Computed values

Formula  Case  Method  Remark  Segregation energy relative to a substitutional site in bulk CoSi (negative = favorable segregation) [eV]
Cl replacing Si at the coincidence-site interface joining the (001) face of B20 CoSi to the (0001) face of Ru  most strongly compressed Si site, area per solute 0.96 nm², surface cells matched 5:15, θ = 11.6°, ε(Ru) = 2.5% and -1.4%  DFT (r2SCAN)  not checked against measurements; an idealized interface, with no sites tried inside the Ru; r2SCAN probably overstates its magnetism; may not be fully relaxed; the host has moments that may be an artifact; the interface was relaxed in a higher electronic state  -0.34
Ti substituting Co at the coincidence heterointerface of B20-structure CoSi(001) with O-terminated α-quartz SiO2(0001)  substitution at the most compressed Co site, coverage one solute per 1.54 nm², 8 and 7 surface cells matched, relative rotation 0°, SiO2 strained 2.9% and 1.8%  DFT (r2SCAN)  not checked against measurements; an idealized interface, with no sites tried inside the SiO2; the partner has distorted; r2SCAN probably overstates its magnetism; the host has moments that may be an artifact; the interface was relaxed in a higher electronic state  -0.38